First-principles data

alpha-ZrSi (Pnma), r2SCAN structure, axes b < c < a
functional: LAK + Boltzmann transport with a constant mean free path
remark: not checked against measurements
transverse orbital magnetoresistance ratio averaged over three axes for field times mean free path of 100 T nm: 4.2 %
transverse orbital magnetoresistance ratio averaged over three axes for field times mean free path of 1000 T nm: 130 %
orbital LMR at B × MFP = 100 T nm (mean of three axes): 1.9 %
orbital LMR at B × MFP = 1000 T nm (mean of three axes): 36 %